Simulation summary

Calculations on the (331) surface of NiSi2 [Fm-3m] (outer planes as cut: Si/Si/Ni/Si at depths of 0.0/0.6/0.9/1.2 Å) with RPBE//rev-vdW-DF2 (remark: not checked against measurements) yield a specific surface energy (at mid-range chemical potentials) of 1.11 J m-2.
Calculations on tetrakis(dimethylamido)molybdenum adsorbed on a full inhibitor layer of (dimethylamino)trimethylsilane (bound by SiMe3(NMe2) + H* → SiC3H9* + C2H7N; 2.7 per nm²) on non-crystalline Al2O3 with 7.2 surface OH groups per square nanometer (1.11 nm² cell, gas at 10 Pa) with transition-state theory on HSE06-D3(BJ)//r2SCAN+rVV10 (remark: not checked against measurements; one patch of a glass that a learned potential made; the slab has a lower form; with estimated vibrations) yield a common logarithm of the fraction of sites occupied by the intact molecule at equilibrium at 250 °C, disregarding reactions of -8.4.
Calculations on the gas-phase reaction PtO → Pt + O with a collision-limit estimate on PBE0-D3(BJ) with Lindemann falloff (remark: not checked against measurements; spin-orbit coupling is treated only roughly; a ground state's spin is unsure) yield a log10(k_max / s⁻¹) at 300 °C in 100 Pa N2, with k_max an upper bound on the rate constant of -24.5.
With r2SCAN + transition-state theory with r2SCAN vibrations, we obtain for a vacant Si site (Va_Si) in Ni3Si (trinickel silicide) [Pm-3m] (remark: this method missed its lab check on diffusion in compounds; uses lower magnetic states in which it wasn't relaxed) a log10 D_d (D_d in cm²/s, diffusivity of the defect itself, T = 300 °C) of -19.6.